{"formula": "monoclinic hafnium oxide", "sg": "#14", "case": "Al_Hf–Zr_Hf complex, charge -1, atom: Al with 6 O at 1.85 to 2.11 Å, part of the defect", "xc": "r2SCAN ΔSCF", "remark": "such values missed their lab check, which had only other elements", "Al 2p core-level binding energy shift relative to substitutional Al on the Hf site in charge state -1 [eV]": 0.01, "initial-state component of the Al 2p XPS chemical shift, referenced to aluminum substituting for hafnium in the -1 charge state [eV]": 0.02, "Al 2p XPS shift due to final-state effects (referenced to aluminum substituting for hafnium in the -1 charge state) [eV]": -0.01}
{"formula": "elementary step CHC(O)O* + * → CC(O)O* + H* on Rh(100)", "xc": "RPBE//rev-vdW-DF2", "remark": "not checked against measurements", "reaction energy at infinite separation of the adsorbed species [eV]": -0.01}
{"formula": "unmodified TiN (100) surface", "case": "ordered monolayer of the sulfonic acid C6H6O3S (R-SO3H → RSO3* + ½ H2, R = phenyl), grafting density 3.2 molecules/nm², 2 per simulation cell", "xc": "rev-vdW-DF2", "remark": "this kind of calculation missed its lab check; such tilts were far too large", "mean chain tilt from the substrate normal [deg]": 45}
{"formula": "first transition state for cleavage of the Si–O bond in the SiO₂ cluster model Si(OH)₃-OSiH₃ by OH⁻ in aqueous solution", "case": "6 further explicit waters, etchant at 1 mol/L, associative path; at this point: Si-O forms and H transfer", "xc": "B3LYP-D4/C-PCM", "interatomic distance r(Si-O) for the bond to the departing group [Å]": 1.667, "imaginary frequency magnitude [cm-1]": 203, "r(Si–O, forming) [Å]": 2.369, "bond angle between the attacking and departing groups [deg]": 176}